DFT results

compound  space group  case  theory  remark  result
Nb (columbium)  -  Cr-vacancy complex (Cr_{Nb}–Vac_{Nb}), in the energetically most favorable arrangement on its migration route  RPBE  the same calculation in PBEsol missed its lab check  lowest principal value of the elastic dipole (positive if it expands the crystal) -15.0 eV; middle principal value of the elastic dipole (positive if it expands the crystal) -15.0 eV; highest principal value of the elastic dipole (positive if it expands the crystal) -14.2 eV
α-cristobalite SiO2(101) surface with 4.9 single silanol groups per nm²  -  Ru atom (in HORu; bonded to O, and to O of the surface) of the adsorbed product of the step O-Ru(C5H5)* + H2O + H2O → O-Ru(OH)* + CpH + H2O (earlier: RuCp2 binds at O-H and loses Cp as CpH), θ = 0.61 nm⁻²  r2SCAN ΔSCF on r2SCAN+rVV10 geometries  not checked against measurements; the product may have lower forms; less sure, as electrons probably drifted into a level that the hole pulls down; about the mean of a spin-split line; functionals disagree widely; less sure for a transition metal in a compound  core-level Ru 3d5/2 binding-energy shift (relative to Ru bonded to 10 C in gaseous RuCp2) 2.58 eV; final-state (screening) part of the Ru 3d5/2 shift (relative to Ru bonded to 10 C in gaseous RuCp2) 0.39 eV
SiGe (F-43m) with N replacing 0.926% of the Ge atoms (2.2×10²⁰ cm⁻³)  -  ordered alloy, neutral dopants in a periodic supercell, undoped r2SCAN lattice parameters, 3m site symmetry, without SOC  r2SCAN  not checked against measurements  shift on doping of the lowest level into which the conduction band edge splits (minority spin) -0.102 eV; spectral weight of the lowest level into which the conduction band edge splits (minority spin) 26 %; shift on doping of the second-lowest level into which the conduction band edge splits (minority spin) 0.001 eV; spectral weight of the second-lowest level into which the conduction band edge splits (minority spin) 47 %; shift on doping of the third-lowest level into which the conduction band edge splits (minority spin) 0.115 eV; spectral weight of the third-lowest level into which the conduction band edge splits (minority spin) 24 %
Sn substitution at W paired with a neighbouring H adatom, free-standing 2D 2H-WSe2  -  -  HSE06  the same atoms are lower as another defect; a lower bound, as the guest's own compounds aren't counted; not checked against measurements  formation energy when neutral (W-rich, with Sn from α-Sn and H from H2 gas) 4.85 eV; formation energy when neutral (Se-rich, with Sn from α-Sn and H from H2 gas) 2.91 eV
diamond cubic Si  Fd-3m  B on Si's site next to interstitial Fe, charge +1, Cs but nearly C3v symmetry, local vibrational mode: the 2nd highest of 2  PBEsol at r2SCAN's lattice  -  harmonic wavenumber (64-site cell, one k-point) 553 cm-1
Ru (elemental ruthenium)  P6_3/mmc  ordered Mo-for-Ru substitution (1 per 16 Ru sites), P-6m2 Ru15Mo cell, zero net charge, [0001] tensile loading, transverse and shear stresses relaxed  PBEsol  -  true tensile stress (at 11.2% tensile strain) 45.9 GPa; true tensile stress (at 12.5% tensile strain) 44.6 GPa
(001) facet of monoclinic HfO2 hydroxylated to 7.6 bridging OH sites per nm²  -  band of the symmetric Mo-O stretch of O bonded to two Hf and Mo (one mode per cell) at the reacting site after the step O-H* + O-MoO2Cl* → (O)2MoO2* + HCl (earlier: MoO2Cl2 binds at O-H and loses Cl as HCl), lateral cell size 1.1 nm²  rev-vdW-DF2  the product may have lower forms  mean length of the stretching bonds 1.962 Å
the gas-phase ligand exchange SnH3Cl + AlH3 → SnH4 + AlH2Cl  -  -  ωB97X-D3(BJ)  -  activation entropy at 298 K and 1 bar (from separated reactants, singlet path) -135.7 J/(mol K); zero-point contribution to the activation enthalpy (from separated reactants, singlet path) 9.0 kJ/mol
amorphous In-Zn-O with In:Zn = 2:1  -  O atom (bonded to 2 In and 2 Zn; 2.84 Å from the defect) at an O vacancy holding two H (charge 0; as two H on metals; the missing O was bonded to 1 In and 2 Zn; nearest metals Zn at 2.0 Å, In at 2.1 Å, Zn at 2.3 Å, In at 3.4 Å and In at 3.4 Å)  r2SCAN  not checked against measurements; a learned potential made the glass; with the core hole its sign may differ  initial-state O 1s binding-energy shift (relative to its element's mean in the defect-free film) 0.05 eV; initial-state O 1s binding-energy shift (relative to the same atom without the defect) 0.02 eV
zircon-type ZrSiO4  -  P–Y complex (P_{Si}–Y_{Zr}), charge +1, spin 1/2, about Cs symmetry, nucleus: P with 4 O at 1.53 to 1.54 Å, part of the defect, 5.29 Å from the atom with the most spin  PBEsol on HSE06 geometries  -  net spin on the atom (in its Voronoi cell) 0.000 electrons
initially bare 4H-SiC(11-20), after adsorbing 14.9 Cl per nm²  -  removal of one surface atom as CCl4(g), 1.07 nm² cell  r2SCAN+rVV10  not checked against measurements; a rebuilt layer, which a real surface needn't reach; an upper bound  removal energy (at the easiest site found, with any ligands taken from the surface) 7.04 eV
hydroxylated α-Al2O3(0001) slab bearing 15.3 bridging OH per square nanometer of surface  -  band of the symmetric N-C stretch of CH3 bonded to N (mixed with the bend of OH bonded to two Al; rock of CH3 bonded to N; one mode per cell) at the reacting site before the step O-H* + O-SiMe2(NMe2)* → (O)2SiMe2* + HNMe2 (earlier: SiMe2(NMe2)2 binds at O-H and loses NMe2 as HNMe2), lateral cell size 1.4 nm²  rev-vdW-DF2  such values missed their lab check in r2SCAN+rVV10  harmonic wavenumber 958 cm-1
interstitial hydrogen in amorphous indium tungsten oxide (In:W = 14:1)  -  site mean, EF set to the CBM, μ = ½E(H2)  HSE06 (relaxed in HSE06)  a learned potential made the glass; not checked against measurements; single trapped electrons weren't searched, and may be lower in hybrids; some of its traps are shallow in r2SCAN, and may ionise in a larger cell  formation energy (charge -1) 0.64 eV
adsorbate-free Ta (110) facet  -  surface Ta atom (bonded to 10 Ta, and to W and 2 Cl of the adsorbate; level with the adsorbate-free surface's top heavy atom; one of 4 alike) beside the adsorbed product of the step WCl5 → WCl4* + Cl*, θ = 0.81 nm⁻²  r2SCAN ΔSCF on r2SCAN+rVV10 geometries  its lab check passed, but had no case like this; the product may have lower forms  core-level Ta 4f7/2 binding energy (from the Fermi level, calibrated to one measured line) 22.12 eV; core-level Ta 4f7/2 binding-energy shift (relative to the substrate's own line) 0.55 eV; initial-state part of the Ta 4f7/2 shift (relative to the substrate's own line) 0.53 eV; final-state (screening) part of the Ta 4f7/2 shift (relative to the substrate's own line) 0.02 eV
single Co adatom on Cu(111) with Sb in a quarter of its top layer  -  -  RPBE  the same calculation in r2SCAN+rVV10 missed its lab check on metal adatoms; the added element's arrangement is assumed  adsorption energy from the free atom (negative if bound) -2.188 eV
Si0.5Ge0.5(100)-(2×1), with one Cl on each dimer atom  -  etch step (*Ge)2(*GeCl)SiCl + Cl(g) → (*Ge)2SiCl2 + *GeCl• (Cl• breaking the Si-Ge dimer bond, from the Si side), at a site where one Si atom starts bonded to Cl at 2.04, Ge at 2.38, Ge at 2.39, Ge at 2.46 Å, 1.22 nm² cell  r2SCAN+rVV10  its electronic state is in doubt; one random arrangement of the alloy  zero-point correction to the activation barrier (from the start of the path) -0.01 eV